Simulation summary

hydroxylated monoclinic HfO<sub>2</sub>(-111) surface (2.3 terminal OH/nm², 2.3 bridging OH/nm²), surface Hf atom (bonded to 6 O, and to N of the adsorbate; 1.8 Å below the adsorbate-free surface's top heavy atom; one of 2 alike) beside the adsorbed product of the step O-Hf(NMe2)3* + O → O-Hf(NMe2)2(NMeCH2)* + OH (earlier: Hf(NMe2)4 binds at O-H and loses NMe2 as HNMe2), at a coverage of 0.76/nm² by r²SCAN ΔSCF on r²SCAN+rVV10 geometries (remark: its lab check passed, but had no case like this; its calibration, in a metal, may not carry over; the product may have lower forms; less sure for a transition metal in a compound) => core-level Hf 4f7/2 binding energy (from the vacuum level of the adsorbate-free surface, calibrated to one measured line) 21.25 eV